Simulation summary

Calculations on the gas-phase dissociative electron attachment e⁻ + Si2HCl5 → SiCl3⁻ + SiHCl2 (parent molecule: pentachlorodisilane) with ωB97M-V//ωB97X-D3(BJ) (remark: not checked against measurements) yield a minimum energy thermochemically required for the reaction at 0 K of 0.29 eV.
With r2SCAN, we obtain for Be on Al's site in wurtzite AlN in P63mc (charge -1) a d(Be–N) to the closest N atom of 1.83 Å, a bond-stretching force constant k between Be and its nearest N neighbor of 1.0 eV/Å², a Be–N distance (2nd to 4th nearest N atoms) of 1.84 Å and a bond-stretching force constant between beryllium and each of its 2nd to 4th closest nitrogen atoms of 0.7 eV/Å².
With LDA, we obtain for wurtzite AlN co-doped with Ca (8.33% of cation sites) and Ti (8.33% of cation sites) ((0001) film, -1% epitaxial strain, one Al₄₀Ca₄Ti₄N₄₈ SQS supercell) (remark: the same calculation in r2SCAN+rVV10 missed its lab check) a thickness-extensional coupling factor squared, k_t² of 7.6 %.
Calculations on Mo in hcp Ru at the symmetric tilt grain boundary with boundary plane (112̄1) and rotation axis [11̄00] (0.84 nm² per solute atom) with RPBE (remark: the same calculation in r2SCAN missed its lab check) yield a segregation energy at the most stable site, relative to a substitutional site in bulk Ru (negative = favorable segregation) of -0.16 eV.
With HSE06, we obtain for substrate-free 1L black phosphorus (phosphorene) with one adsorbed Fe atom (remark: the same atoms are lower as another defect; such values missed their lab check) a (+1/0) CTL above the VBM of 0.64 eV, a (+1/0) CTL below the CBM of 0.95 eV and an ε(+1/0) − E_vac of -4.82 eV.
With r2SCAN+rVV10, we obtain for a shorted capacitor of tetragonal (P4mm) BaTiO3 (001) between SrO-ended SrRuO3(001) electrodes (25 cation planes thick, ending in TiO2, cubic perovskite SrRuO3 strained to fit the film, abrupt single-domain model, planes counted from the interface that the polarization points away from) (remark: not checked against measurements) an out-of-plane polar off-centering of cations relative to anions in cation plane 25 of 0.07 Å.
With transition-state theory on optB88-vdW//r2SCAN+rVV10, we obtain for the reaction [C4H9O3P]H* + HfCl4 → [C4H9O3P]HfCl3* + HCl at a full inhibitor layer of butylphosphonic acid (bound by BuPO3H2 + OH* → PC4H10O3* + H2O; 3.4 per nm²) on amorphous MoO3 with 4.1 OH per nm² (a model of molybdenum's native oxide) (1.46 nm² cell, gas at 10 Pa) (remark: not checked against measurements; a structure isn't fully relaxed; from a constrained structure, not a true saddle; one patch of a glass that a learned potential made; with estimated vibrations) an Arrhenius activation energy at 250 °C, relative to the adsorbed state of 0.26 eV and a log10(k/s⁻¹) from the adsorbed state at 250 °C of 10.6.
With optB88-vdW//r2SCAN+rVV10, we obtain for the reaction Mo(cht)(CO)3 → Mo(cht)(CO)2* + CO (Mo(cht)(CO)3 = tricarbonyl(cycloheptatriene)molybdenum) at a full inhibitor layer of acetylacetone (enol) (bound by Hacac + OH* → C5H7O2* + H2O; 3.6 per nm²), less one molecule per cell, on amorphous Al2O3 with 7.2 OH per nm² (1.11 nm² cell) (remark: not checked against measurements; a lower path may exist; an unconfirmed saddle; one patch of a glass that a learned potential made; the slab has a lower form) an ETS relative to the separated reactants of 1.90 eV, an activation barrier relative to the adsorbed state of 2.80 eV and a change in transition-state energy due to the inhibitor (inhibited − uninhibited, most favorable site on each) of 1.75 eV.
Calculations on (benzene)(1,3-cyclohexadiene)ruthenium adsorbed on bare Pt(111) (1.07 nm² cell) with transition-state theory on optB88-vdW//r2SCAN+rVV10 (remark: not checked against measurements; a lower, reacted state exists; its electronic state is in doubt) yield an Ea(molecular desorption, 250 °C) in the Arrhenius rate law of 1.46 eV, a log10 of the molecular desorption rate constant in s⁻¹ at 150 °C of 1.3, a log10 of the molecular desorption rate constant in s⁻¹ at 250 °C of 4.7, a log10 of the molecular desorption rate constant in s⁻¹ at 350 °C of 6.9 and a log10 of the molecular desorption rate constant in s⁻¹ at 450 °C of 8.5.
With rev-vdW-DF2//r2SCAN+rVV10, we obtain for (dimethylamino)trimethylsilane adsorbed on OH-functionalized 4H-SiC(0001) with one group on each top-layer Si atom (0.98 nm² supercell) (remark: not checked against measurements; on the hexagonally stacked one of this polytype's two terraces) a molecular ΔE_ads (negative for binding) of -0.55 eV.
With optB88-vdW//rev-vdW-DF2, we obtain for SiH3Br adsorbed on Si-terminated TiSi(210) (axes b < c < a) (remark: the same calculation in rev-vdW-DF2 missed its lab check) an adsorption energy E_ads (negative = bound) of -1.50 eV and a formation energy E_f with respect to gaseous SiH₄, HBr and H₂ of -2.26 eV.
Calculations on the reaction H2* → 2 H* on Ni/Si-terminated NiSi(111) precovered with 5.2 H per nm² (surface cell area 1.16 nm²) with RPBE//rev-vdW-DF2 (remark: the layer rearranges into a higher form than its reference, and a lower one may exist; the search may have missed a lower arrangement of the layer; it binds differently on the clean surface) yield an ETS(covered) − ETS(clean), both relative to the gas phase of 0.45 eV.